Calculated properties

We ran r2SCAN+rVV10 on the reaction P-O + NH3 → P-NH2 + H-O of one molecule with one P-O bond in Si₂₈B₆P₄O₇₅ glass (a borophosphosilicate with Si, B and P in the atomic proportions 14:3:2) (at one 1.58 Å bond picked as typical, with the attacked P bonded to 4 O, and the leaving O to 1 B and 1 P at an angle of 140° to the bond, before the molecule comes) (remark: the glass is a bond-switching model) and found that its Bader charge on P at the site of attack is 3.77 e and its atoms-in-molecules (AIM) net charge of the leaving oxygen is -1.59 e.

We ran r2SCAN+rVV10 on the reaction P-O + NH3 → P-NH2 + H-O of one molecule with one P-O bond in phosphosilicate glass (PSG) with P:Si = 1:8 (Si₃₂P₄O₇₄ model) (at one 1.59 Å bond picked for a low transition state, with the attacked P bonded to 4 O, and the leaving O to 2 P at an angle of 132° to the bond, in the product) (remark: the glass is a bond-switching model) and found that its Bader charge on P at the site of attack is 3.71 e, its atoms-in-molecules (AIM) net charge of the leaving oxygen is -1.45 e, its Bader effective charge of the N atom originating from the molecule is -1.59 e and its Bader charge on the transferred H atom is 0.67 e.